Computed values

We ran r2SCAN meta-GGA on PtZrGe2(100) (Pmn2_1, orthorhombic) (4.1 Å film) and found that its work function is 4.6 eV.

When GaIn3Te2Se2 (C2, monoclinic) is calculated with r2SCAN meta-GGA, the formation energy is -0.5 eV/atom.

We ran DFT-LDA on MoWZr2S8 (P3m1, trigonal) and found that its density of states within about 0.4 eV of the Fermi level is 0.159 states/eV per atom.

When Zn2HgTe3 (P3m1, trigonal) is calculated with DFT (PBEsol), the lattice constant a is 4.393 Å, the lattice constant c is 10.80 Å, the density is 6.571 g/cm³, the mean distance to the nearest neighbour is 2.658 Å and the shortest distance between two atoms is 2.620 Å.

We ran PET-OMat-S (machine-learned potential) on Cu2Ni5Co (Pm, monoclinic) and found that its formation energy is 0.0 eV/atom.

We ran r2SCAN meta-GGA on Ti3GaBe2 (P-3m1, trigonal) and found that its density is 4.681 g/cm³, its mean distance to the nearest neighbour is 2.569 Å, its lattice constant a is 4.257 Å, its lattice constant c is 5.230 Å, its mean distance from Be to its 8 nearest neighbours is 2.599 Å and its mean distance from Ga to its 8 nearest neighbours is 2.634 Å.

We ran DFT (PBE) on NiTiSi2 (Pmmn, orthorhombic) and found that its density of states within about 0.4 eV of the Fermi level is 0.449 states/eV per atom.

We ran DFT (PBE) on MoW2 (I4/mmm, tetragonal) and found that its theoretical band gap is 0.0 eV.